Within r²SCAN+U, LiFeSi2O6 [C2/c] is found to have a silicon electric field gradient (Vzz) of -2.19 ×10²¹ V/m² and a η of the EFG at Si of 0.35.

Within HSE06, Rb2LiLuSb2 [Ibam] is found to have a theoretical minimum direct energy gap of 1.75 eV, a theoretical fundamental gap including spin–orbit effects of 1.70 eV and a theoretical lowest direct bandgap including spin-orbit interaction of 1.73 eV.

Within r²SCAN+rVV10, InSnTe3 [P-31m] is found to have a compression modulus of 25 GPa.

Within r²SCAN+rVV10, Rb3NdBi2S6 [C2/m] is found to have a nearest-neighbour Bi–S distance of 2.85 Å, a nearest-neighbour Nd–S distance of 2.86 Å and a nearest-neighbour Rb–S distance of 3.30 Å.